Computed values

ordered Mg<sub>2.5</sub>Zn<sub>0.5</sub>Ga (space group P6<sub>3</sub>/mmc) was studied in WC, where its average DOS within approximately ±0.4 eV of the Fermi level equals 0.274 states/eV per atom.
A (101)-oriented surface of Rh<sub>2</sub>CuAl<sub>3</sub> (space group P4/mmm) (film thickness 11.2 Å) was studied in HSE, where its work function φ equals 4.04 eV.
Within PET-MAD-S 1.6 (machine-learned potential), Cu<sub>2</sub>SiS<sub>2</sub>Se (space group Imm2) is found to have a bulk modulus B<sub>0</sub> of 76 GPa.
TaNbO4F2 (space group Imm2) was studied in SevenNet-0 (machine-learned potential), where its volume equals 15.8 Å3/atom.
Within r2SCAN+rVV10, TaTi<sub>2</sub>Fe (space group Ama2) is found to have a volume of 15.1 Å3/atom.
A Sb-on-C substitution in AcCN<sub>2</sub>F (space group P2<sub>1</sub>/m) (1 of 6 replaced) was studied in HSEsol, where its calculated maximum bandgap in the neighbourhood of the Fermi energy equals 1.543 eV, its calculated occupied-unoccupied gap equals 1.543 eV, its net μ<sub>spin</sub> per cell equals 1 μB and its maximum local spin moment equals 0.284 μB.
A (110) film of La5AgZn4 (about 8 Å thick, with Au for the outermost Ag) was studied in GGA-PBEsol, where its ⟨d<sub>NN</sub>⟩ equals 3.114 Å, its thickness d from the bottommost to the topmost atom equals 5.262 Å and its minimum distance d<sub>min</sub> from a substitution site to any atom in the rest of the slab equals 3.024 Å.
Within GGA-PBEsol, a free-standing 2D crystal of Ta<sub>2</sub>CrS<sub>6</sub> (space group C2/m) (1-layer) (remark: doubtful: it includes the strain energy of another functional's geometry) is found to have a ΔE<sub>f</sub> of -1.03 eV/atom.
A Cl-on-S substitution (site 2 of 3) in InGaS<sub>3</sub> (space group P6<sub>1</sub>) (1 of 18 replaced) was studied in HSE, where its substitution energy E<sub>sub</sub> equals 0.61 eV.
Within BEEF-vdW, a (001)-oriented surface of CaSe<sub>2</sub>O<sub>5</sub> (space group C2/c) (film thickness 8.0 Å) is found to have a conduction band minimum below the vacuum level of 2.80 eV.
Within DSH, a Li-on-W substitution in 2H-WSe<sub>2</sub> (1 of 18 replaced) (remark: doubtful) is found to have a net μ<sub>spin</sub> per cell of 1 μB.
Within SevenNet-l3i5 (machine-learned potential), a neutral Sb interstitial in ordered SrAg<sub>2</sub>Sb<sub>0.5</sub>As<sub>1.5</sub> (space group P-4m2) (30-atom supercell, referenced to the pure elements) is found to have an energy of formation of 1.20 eV.
A (10-10)-oriented surface of CoAg<sub>2</sub>Cu<sub>3</sub> (space group P-3m1) (film thickness 4.6 Å) was studied in r²SCAN, where its work function φ equals 4.48 eV.
A Br-on-S substitution (3-fold site) in Ta<sub>4</sub>AlS<sub>8</sub> (space group F-43m) (Br doping level: 12.5%) was studied in r²SCAN, where its a-axis lattice constant equals 10.03 Å, its doped-site bond distance d<sub>avg</sub>, averaged over the 3 nearest neighbours equals 2.567 Å and its per-atom volume change ΔV/V<sub>0</sub> equals 1.472 %.
Within TASK, the (010) surface of Nb3CN2 (space group P21) (15.6 Å film) is found to have a work function φ of 3.02 eV.
Within rev-vdW-DF2, a (110)-oriented surface of ScRu<sub>2</sub>Bi (space group Fm-3m) (film thickness 9.1 Å) (remark: doubtful) is found to have an average DOS within approximately ±0.2 eV of the Fermi level of 0.742 states/eV per atom.
Within HSE, a (11-20)-oriented surface of Au<sub>3</sub>In<sub>3</sub>BiSb<sub>2</sub> (space group P3m1) (film thickness 6.9 Å) (remark: doubtful) is found to have a work function φ of 4.31 eV.
Within DFT-LDA, a Rh-on-Ag substitution in chalcopyrite AgInS<sub>2</sub> (space group I-42d) (Rh doping level: 12.5%) (remark: doubtful: the moment doesn't fit the electron count, so bands are partly filled on this k-mesh) is found to have a net μ<sub>spin</sub> per cell of 1.111 μB and a maximum local spin moment of 0.647 μB.
MgScGa (space group F-43m) was studied in r²SCAN, where its ΔE<sub>f</sub> equals -0.37 eV/atom.
Within r²SCAN, a neutral P vacancy (site 4 of 5) in a sheet of AsP5 (30-atom cell) is found to have a net μ<sub>spin</sub> per cell of 1 μB and a maximum local spin moment of 0.289 μB.
A (100)-oriented surface of Zr<sub>2</sub>Ge (space group I4/mmm) (film thickness 3.9 Å) was studied in optPBE-vdW, where its work function φ equals 3.82 eV.
Within r²SCAN, a neutral vacancy on the La sublattice in LaInO<sub>3</sub> (space group P2<sub>1</sub>/m) (30-atom host supercell) is found to have a net μ<sub>spin</sub> per cell of 3 μB and a maximum local spin moment of 0.695 μB.
Within HISS, a (110) slab of CaYPt<sub>2</sub> (~10 Å thick, indexed on the ordered crystal's axes) is found to have a work function φ of 3.16 eV.
A Fe-on-Mn substitution in KMnCl<sub>3</sub> (space group P-1) (1 of 6 replaced) was studied in HSE (remark: doubtful), where its calculated maximum bandgap in the neighbourhood of the Fermi energy equals 3.985 eV.